Crystal, Space group, Theory, Remark, Mixing energy relative to CdAt₂ and CdCl₂ in the I4̄2d structure [meV/atom]
AtCd₄Cl₇, P1, WC, doubtful: it includes the strain energy of another functional's geometry, 0.503
AtCdCl, C2, optB86b-vdW, doubtful: it includes the strain energy of another functional's geometry, 13.11